crystal; space group; case; functional; result
wurtzite AlN; P63mc; N on Al's site, charge +1, spin 1/2, about Cs symmetry, nucleus: Al with 4 N at 1.86 to 2.09 Å, 3.09 Å from the atom with the most spin, mean of 2 alike; hybrid DFT (HSE06); "²⁷Al quadrupolar coupling constant 10.9 MHz; nuclear quadrupole coupling asymmetry η 0.43; integrated spin magnetization in the atom's Voronoi volume 0.005 electrons; integrated p spin density inside the atomic PAW sphere 0.001 electrons; d-projected spin magnetization within the atom's PAW sphere 0.001 electrons"
alpha-alumina; R-3c, no. 167; P dopant on an Al site (P_Al), charge -1, spin 1/2, about C3 symmetry, nucleus: Al with 6 O at 1.85 to 1.99 Å, 4.62 Å from the atom with the most spin, mean of 3 alike; DD-PBE0 on HSE06 geometries; "²⁷Al quadrupolar coupling constant 2.52 MHz; integrated spin magnetization in the atom's Voronoi volume 0.001 electrons"